First-principles data

1T-PtSe₂ in P-3m1, 2D sheet, 2-layer stack; SevenNet-0 (machine-learned potential) (remark: doubtful: it includes the strain energy of another functional's geometry); cleaving energy -0.19 J m-2
2H-CdI₂, 2D sheet, 4-layer stack; PET-OMAD-S+D3(BJ) (machine-learned potential); cleaving energy 0.38 J m-2
PbSiAs₂ in R3m, 2D sheet, 2-layer stack; PET-OMat-S+D3(BJ) (machine-learned potential); cleaving energy 0.25 J m-2
MgCdCl₂Br₂ in Cm, 2D sheet, 2-layer stack; PET-OMAD-S+D3(BJ) (machine-learned potential); cleaving energy 0.30 J m-2
2H-SnS₂, 2D sheet, layer number N = 1; r2SCAN+D3(BJ); cleaving energy 0.28 J m-2
W₂S₃Se in Cm, 2D sheet, layer number N = 1; PBE+D3(BJ); cleaving energy 0.56 J m-2
1T'-MoTe₂, 2D sheet, 2-layer stack; PBE+D3(BJ); cleaving energy 0.61 J m-2
InAlS₃ in Cm, 2D sheet, 2-layer stack; PBE+D3(BJ); cleaving energy 0.32 J m-2
W₃S₄Se₂ in Cm, 2D sheet, layer number N = 1; PBE+D3(BJ); cleaving energy 0.56 J m-2
MoSeS in C2/m, 2D sheet, 2-layer stack; PET-OMat-S+D3(BJ) (machine-learned potential); cleaving energy 0.54 J m-2
AgP₂BiSe₆ in R-3, 2D sheet, layer number N = 1; r2SCAN+rVV10; cleaving energy 0.27 J m-2
Zn2NCl in P3m1, sheet, 2 layers; PET-OMAD-S+D3(BJ) (machine-learned potential); cleaving energy 0.50 J m-2
PdTaNbS₆ in Cm, 2D sheet, layer number N = 1; rev-vdW-DF2; cleaving energy 0.38 J m-2
Sb2Se2Te in R-3m, sheet, 3 layers; MACE-MPA-0+D3(BJ) (machine-learned potential); cleaving energy 0.44 J m-2
SnPtS₂Se₂ in C2/m, 2D sheet, 3-layer stack; PBE+D3(BJ); cleaving energy 0.37 J m-2
β-InSe, 2D sheet, 3-layer stack; r2SCAN+rVV10; cleaving energy 0.24 J m-2
MnReS₄ in P-1, 2D sheet, 2-layer stack; DFT (LDA) (remark: doubtful); cleaving energy 0.31 J m-2
1T-HfSe₂, 2D sheet, layer number N = 1; MACE-MPA-0+D3(BJ) (machine-learned potential); cleaving energy 0.44 J m-2
graphite (C) in P6₃/mmc, 2D sheet, layer number N = 1; vdW-DF2; cleaving energy 0.42 J m-2
β-GaS in P63/mmc, sheet, 1 layer; PBE+D3(BJ); cleaving energy 0.29 J m-2
BiSbSe₃ in R3m, 2D sheet, 2-layer stack; r2SCAN+D3(BJ); cleaving energy 0.32 J m-2
Pd₅AlI₂ in I4/mmm, 2D sheet, layer number N = 1; PBE+D3(BJ); cleaving energy 0.59 J m-2
BiSb₃Se₄Te₂ in Pm, 2D sheet, layer number N = 1; PET-MAD-S 1.6+D3(BJ) (machine-learned potential); cleaving energy 0.34 J m-2
BN in P-6m2, 2D sheet, layer number N = 1; r2SCAN+rVV10; cleaving energy 0.36 J m-2